Simulation summary

| crystal | space group | system | method | remark | result | observed |
|---|---|---|---|---|---|---|
| monoclinic NbAlO$_{4}$ | - | (100)-oriented surface, 17.5 Å thick film | revPBE | - | ionization potential 7.42 eV | - |
| GaInNSb | P3m1 | (11$\bar{2}$0)-oriented surface, 7.8 Å thick film | PBEsol | - | electron affinity 4.37 eV | - |
| SnGeSi$_{10}$ | P1 | - | PBEsol | - | calculated band gap 0.20 eV | - |
| SnPbZr6O8F12 | F-43m | - | SevenNet-0 (machine-learned potential) | - | volume 12.1 Å³ per atom | - |
| In$_{2}$Bi$_{2}$As$_{3}$Br$_{3}$ | - | neutral antisite As on the In sublattice (next to 1 As and 5 Br) in a sheet, 20 atoms per supercell, pure elements as reference | rVV10 | - | defect formation energy 1.27 eV | - |
| SnGe$_{3}$ | P3m1 | (11$\bar{2}$0)-oriented surface, 4.2-Å-thick slab passivated with hydrogen | LDA | - | electron affinity 2.85 eV | - |
| α-quartz SiO$_{2}$ | P3$_{2}$21 | (0001)-oriented surface, 5.5 Å thick film | HSE06 | - | electron affinity 4.49 eV | SiO2 (amorphous): electron affinity = 0.9 eV (300 K, approximate) |
| SrCsBr$_{3}$ | Pnma | (001)-oriented surface, 12.1 Å thick film | WC | doubtful: it includes the strain energy of another functional's geometry | surface energy 0.25 J/m² | - |
| rutile SnO$_{2}$ | - | (110)-oriented surface, 6.8 Å thick film | PBEsol | - | calculated band gap 1.26 eV | bulk SnO2 (rutile, P42/mnm): band gap = 3.54 eV (298 K, direct) |
| Ni$_{2}$RuSi$_{3}$ | P$\bar{4}$m2 | - | r2SCAN | - | volume 13.3 Å³ per atom | - |
| SrCaCu3O5 | Imm2 | - | PBEsol | - | volume 11.7 Å³ per atom | - |
| Suzuki phase CdNa$_{6}$Cl$_{8}$ | - | neutral antisite Cd on the Na sublattice, 30-atom host supercell | PBE | - | mean outward shift of the defect site's first shell of neighbours 0.093 Å; largest shift of a host atom 0.103 Å | - |
| Al$_{2}$NiCo | P4/mmm | (110)-oriented surface, 8.2 Å thick film | PBE | - | surface energy 1.76 J/m² | - |
| Ga$_{2}$InAs$_{3}$ | P3m1 | (11$\bar{2}$0)-oriented surface, 8.2 Å thick film | PBEsol | - | surface energy 0.58 J/m² | - |
| Mg4Zn3O7 | C2/m | (001) surface, 13.4 Å film | revPBE | - | electron affinity 3.40 eV | - |
| SiGe | I$\bar{4}$m2 | - | GFN1-xTB (tight binding) | - | calculated gap between filled and empty levels 0.152 eV | - |